{"compound": "rhombohedral Hf3Zr4TiN8", "space_group": "R-3m", "method": "HISS", "density of electronic states g(E) within roughly 0.4 eV on either side of the Fermi level [states/eV per atom]": 0.274}
{"compound": "hexagonal LuCo3B2", "space_group": "P6/mmm", "system": "neutral hydrogen at an interstitial site (H_i), 36-atom cell", "method": "r2SCAN", "density of electronic states g(E) within roughly 0.4 eV on either side of the Fermi level [states/eV per atom]": 0.509}